Computed values

[SevenNet-l3i5 (machine-learned potential)] monoclinic TiMnAu4 (C2/m, no. 12) (remark: without LO-TO splitting): highest optical phonon frequency at Γ = 181 cm⁻¹
[PBEsol] tetragonal ZrPd2Au (I4/mmm, no. 139), under an applied pressure of 20 GPa (remark: without LO-TO splitting): highest optical phonon frequency at Γ = 219 cm⁻¹
[r²SCAN] orthorhombic LuO3 (Cmcm, no. 63), (001) in-plane biaxial strain of -2% (remark: without LO-TO splitting): highest optical phonon frequency at Γ = 1200 cm⁻¹
[PET-OMat-S (machine-learned potential)] Sr2CaGaN3 (P4/mmm), +3.6% shear strain between [110] and [001] (remark: without LO-TO splitting): highest optical phonon frequency at Γ = 769 cm⁻¹
[PBEsol] trigonal BaLaZn2Sn2 (P-3m1, no. 164) (remark: without LO-TO splitting): highest optical phonon frequency at Γ = 196 cm⁻¹
[PBEsol] tetragonal Ta2Pd (I4/mcm, no. 140) (remark: without LO-TO splitting): highest optical phonon frequency at Γ = 338 cm⁻¹
[vdW-DF-cx] tetragonal WOI4 (I4/m, no. 87) (remark: without LO-TO splitting): highest optical phonon frequency at Γ = 561 cm⁻¹
[HISS] CuAuAg4 (C2/m) (remark: without LO-TO splitting): highest optical phonon frequency at Γ = 172 cm⁻¹